With transition-state theory on RPBE with PBEsol's prefactor, we obtain for a single F adatom on Rh(110) (remark: the same calculation in r2SCAN+rVV10 missed its lab check on barriers) a site-to-site jump frequency per path along the second-easiest direction at 25 °C of 1.8e+09 s⁻¹, a site-to-site jump frequency per path along the second-easiest direction at 100 °C of 8.2e+09 s⁻¹, a site-to-site jump frequency per path along the second-easiest direction at 250 °C of 4.7e+10 s⁻¹ and a site-to-site jump frequency per path along the second-easiest direction at 400 °C of 1.2e+11 s⁻¹.

With transition-state theory on PBEsol with r2SCAN+rVV10's prefactor, we obtain for an isolated H adatom on the bare AlN(10-10) surface (remark: the same calculation in r2SCAN+rVV10 missed its lab check on barriers; the prefactor is assumed, and may be tenfold off) a site-to-site jump frequency per path along the second-easiest direction at 25 °C of 2.6e-14 s⁻¹, a site-to-site jump frequency per path along the second-easiest direction at 100 °C of 6.6e-09 s⁻¹, a site-to-site jump frequency per path along the second-easiest direction at 250 °C of 0.010 s⁻¹ and a site-to-site jump frequency per path along the second-easiest direction at 400 °C of 29 s⁻¹.

With transition-state theory on r2SCAN+rVV10, we obtain for a single zinc atom on the (110) face of aluminum (remark: this method missed its lab check on barriers) a site-to-site jump frequency per path along the second-easiest direction at 25 °C of 0.54 s⁻¹, a site-to-site jump frequency per path along the second-easiest direction at 100 °C of 200 s⁻¹, a site-to-site jump frequency per path along the second-easiest direction at 250 °C of 180000 s⁻¹ and a site-to-site jump frequency per path along the second-easiest direction at 400 °C of 7.5e+06 s⁻¹.

Calculations on a single boron atom on the (10-10) face of ruthenium with transition-state theory on RPBE with PBEsol's prefactor (remark: the same calculation in r2SCAN+rVV10 missed its lab check on barriers; the program warned about an electronic state; the slab's magnetism may be an artefact) yield a site-to-site jump frequency per path along the second-easiest direction at 25 °C of 0.00014 s⁻¹, a site-to-site jump frequency per path along the second-easiest direction at 100 °C of 0.33 s⁻¹, a site-to-site jump frequency per path along the second-easiest direction at 250 °C of 2300 s⁻¹ and a site-to-site jump frequency per path along the second-easiest direction at 400 °C of 310000 s⁻¹.